Calculated properties

Q: What does DFT-r2SCAN give for Ag3Sn (#59) (D0a structure, axes b < c < a, in tension along [001], other stresses relaxed)?
A: The interatomic distance for the most elongated Ag–Ag neighbor pair under 0% tensile strain is 3.049 Å, the interatomic distance for the most elongated Ag–Ag neighbor pair under 1% tensile strain is 3.075 Å, the interatomic distance for the most elongated Ag–Ag neighbor pair under 2.5% tensile strain is 3.120 Å, the interatomic distance for the most elongated Ag–Ag neighbor pair under 5% tensile strain is 3.200 Å, the interatomic distance for the most elongated Ag–Ag neighbor pair under 7.5% tensile strain is 3.288 Å and the interatomic distance for the most elongated Ag–Ag neighbor pair under 10% tensile strain is 3.384 Å.